{"compound": "F on Se's site in free-standing monolayer GaSe", "method": "HSE", "remark": "a lower bound, as the guest's own compounds aren't counted; not checked against measurements", "formation energy of the neutral defect under Ga-rich conditions, with μ_F referenced to F2 gas [eV]": -2.06, "formation energy of the neutral defect under Se-rich conditions, with μ_F referenced to F2 gas [eV]": -0.64}